{"formula": "Co3CdN", "sg": "Pm-3m", "xc": "r2SCAN", "calculated electronic band gap [eV]": 0.00}
{"formula": "tetragonal ordered AgIn0.5Al0.5Te2", "sg": "I-4, No. 82", "case": "(110) surface", "xc": "r2SCAN+rVV10", "remark": "perhaps lowered by a distortion", "surface energy σ [J/m²]": 0.59}